Compound & Space group & Theory & Remark & Formation energy referenced to the Immm phases of RuNi5Cu2 and RuCo5Cu2 [meV/atom] \\
\hline
Ru-Co-Ni-Cu compound RuCo3Ni2Cu2 & P-1 & vdW-DF2 & doubtful: it includes the strain energy of another functional's geometry & 7.999 \\